crystal	functional	r(Nb-Br), leaving ligand, reactant geometry [angstrom]	total Mayer-Wiberg bond order to the leaving ligand	relaxed force constant of the cleaved bond, before cleavage [N/m]	net Bader charge on the leaving group in the reactant [e]	vertical bond dissociation energy, electronic energy only [kJ mol⁻¹]
gas-phase reaction NbBr → Nb + Br	PBE0-D3(BJ)	2.437	1.08	194	-0.60	385